Computed values

formula & symmetry & functional & E_g (r2SCAN, no SOC) [eV] \\
\hline
Cd3In2Br8 & C2/m & DFT (r2SCAN) & 2.60 \\